- scheelite-type BaMoO4, (0 0 1) slab, t_film = 12.6 Å: MACE-MPA-0 (machine-learned potential) surface energy 0.39 J/m^2
- CoAuIn in P3m1, (11-20) surface, 6.7 Å film: HSEsol (remark: doubtful: it includes the strain energy of another functional's geometry) surface energy 0.86 J/m^2
- monoclinic CuLaO3 in P21/c, (0 0 1) slab, t_film = 12.5 Å: PBEsol surface energy 0.83 J/m^2
- monoclinic Cd2PbSe3 in C2/c, (0 1 0) slab, t_film = 6.2 Å: MACE-MPA-0 (machine-learned potential) surface energy 0.32 J/m^2
- SrLaAg2Ge2 in P-3m1, (11-20) surface, 6.8 Å film: r2SCAN+SOC (remark: doubtful: it includes the strain energy of another functional's geometry) surface energy 1.09 J/m^2
- monoclinic CuIn3 in P21/m, (1 1 0) slab, t_film = 10.6 Å: PBEsol surface energy 0.65 J/m^2
- rhombohedral Co3IrNi in R3m, (11-20) slab, t_film = 6.4 Å: PBEsol surface energy 2.73 J/m^2
- monoclinic Ba3F3N in P21/m, (0 1 0) slab, t_film = 6.0 Å: PBEsol surface energy 0.50 J/m^2
- rhombohedral AsGaIn4Sb4 in R3m, (11-20) slab, t_film = 4.5 Å: r²SCAN surface energy 0.38 J/m^2
- rhombohedral AlCaCu2 in R-3m, (11-20) slab, t_film = 12.6 Å: PET-OMat-S (machine-learned potential) surface energy 1.12 J/m^2
- monoclinic Ir5Mo in C2/m, (1 1 0) slab, t_film = 10.4 Å: rev-vdW-DF2 (remark: doubtful: it includes the strain energy of another functional's geometry) surface energy 3.56 J/m^2
- hexagonal InKO2 in P63/mmc, (11-20) slab, t_film = 6.6 Å: MACE-MPA-0+D3(BJ) (machine-learned potential) surface energy 1.01 J/m^2
- hexagonal HfSi2 in P6222, (11-20) slab, t_film = 10.6 Å: r²SCAN surface energy 1.81 J/m^2
- Mo2C in R-3m, (11-20) surface, 7.4 Å film: LDA (remark: doubtful: it includes the strain energy of another functional's geometry) surface energy 3.78 J/m^2
- rhombohedral AlCu7 in R-3m, (11-20) slab, t_film = 3.9 Å: r²SCAN surface energy 1.68 J/m^2
- CsClF2 in Pnnm, (001) surface, 9.7 Å film: PBEsol surface energy 0.13 J/m^2
- monoclinic Pb3SSe3Sn in Cm, (0 1 0) slab, t_film = 4.2 Å: PET-OMat-S (machine-learned potential) surface energy 0.16 J/m^2
- orthorhombic NbSi6TaW in Fmm2, (1 0 0) slab, t_film = 4.6 Å: HSE06 (remark: doubtful: it includes the strain energy of another functional's geometry) surface energy 2.26 J/m^2
- tetragonal MgZn4Zr5 in P4/mmm, (1 1 0) slab, t_film = 9.4 Å: PBEsol surface energy 1.69 J/m^2
- MgBe2S3 in Cc, (010) surface, 5.5 Å film: PBEsol+D3(BJ) (remark: doubtful: it includes the strain energy of another functional's geometry) surface energy 0.94 J/m^2
- rhombohedral C2Nb2Ta in R-3m, (11-20) slab, t_film = 4.7 Å: PET-OMat-S (machine-learned potential) surface energy 2.95 J/m^2
- tetragonal Ba4In2O in I41/amd, (0 0 1) slab, t_film = 22.8 Å: BEEF-vdW (remark: doubtful: it includes the strain energy of another functional's geometry) surface energy 0.48 J/m^2
- CaPt2GaSi in P4/nmm, (100) surface, 6.2 Å film: PBEsol surface energy 1.18 J/m^2
- trigonal As2Ge2KNa in P3m1, (11-20) slab, t_film = 3.8 Å: PBEsol surface energy 0.43 J/m^2